First-principles data

At the HSE06 level, nitrogen substituting for oxygen together with added fluorine near the amorphous SiO2/amorphous InGaZnO4 interface (d_int = 1.3 Å (in a-InGaZnO4, from interface #1)) (remark: one site in one model; its depth differs with its charge; not checked against measurements) shows an E_b(F) at constant q = -1 (vs. free F atom, E_b > 0 means bound) of 2.89 eV and a F binding energy with E_F at the conduction band edge of a-InGaZnO4 (free-atom reference, positive = bound) of 3.05 eV.